Simulation summary

Calculations on CaMgAsI (Pmm2) with PET-OMat-S (machine-learned potential) (remark: without LO-TO splitting) yield a highest-frequency Γ mode without LO–TO splitting of 322 cm-1.

Calculations on WMoN$_2$I$_2$ (P$\bar{6}$m2) with PBE+D3(BJ) yield a mean atomic volume of 16 A^3/atom.

Calculations on the tantalum tungsten carbide TaWC$_2$ (Pmm2) with PBE yield a formation enthalpy of -0.2 eV atom⁻¹.

Calculations on alpha′-CoFe with MACE-MPA-0 (machine-learned potential) yield a polycrystalline shear modulus in the Voigt-Reuss-Hill approximation of 111.7 GPa, a polycrystalline Young's modulus (Hill) of 285.1 GPa, a stiffness matrix element C11 of 311.9 GPa, a stiffness matrix element C12 of 162.4 GPa, a stiffness matrix element C44 of 146.2 GPa and a Poisson's ratio ν$_H$ in the Hill approximation of 0.276.

Calculations on In$_4$Al$_2$N$_3$As$_3$ (Pmm2) ((001) in-plane biaxial strain of -1%) with PBEsol yield a mean atomic volume of 19 A^3/atom.

Calculations on fcc indium metal with PET-OMat-S (machine-learned potential) yield a stiffness matrix element C11 of 26.82 GPa, a stiffness matrix element C12 of 38.37 GPa and a stiffness matrix element C44 of 21.04 GPa.

With PBEsol, we obtain for ScBSb$_2$ (P3m1) a calculated density of 5.525 g/cm3, a mean nearest-neighbor separation of 2.401 Å, a lattice parameter along the a axis of 3.564 Å, a unit-cell parameter c of 8.179 Å and an average distance from the Sb site to its first coordination shell of 2.233 Å.

With PET-OMat-S (machine-learned potential), we obtain for FeNi3S8 (R-3) a stiffness matrix element C44 of 63.72 GPa, a Poisson's ratio ν$_H$ in the Hill approximation of 0.253, a speed of sound (longitudinal, polycrystalline) of 6.473 km s⁻¹, a transverse elastic wave velocity in the polycrystal of 3.721 km s⁻¹ and a Debye temperature from elastic wave velocities of 506.5 K.

Calculations on the Ti-Ag compound Ti$_2$Ag (I4/mmm) (+3% uniaxial strain parallel to [110]) with PW91 yield a density of states within about 0.2 eV of the Fermi energy of 0.653 states/eV per atom and an average electron speed at the Fermi level of 3.519 10⁵ m/s.

With HSE06, we obtain for Ti$_2$CO$_6$ (C222) a theoretical bandgap of 4.7 eV.

With LDA, we obtain for BaSrNbPbO$_6$ (Pmmm) a density of states within about 0.2 eV of the Fermi energy of 0.061 states/eV per atom.

Calculations on the lead hafnium titanium oxide Pb$_2$HfTiO$_6$ (P4mm) ((001) in-plane biaxial strain of +1.6%) with PBE (remark: doubtful) yield an electron band mass of 0.89 m_e.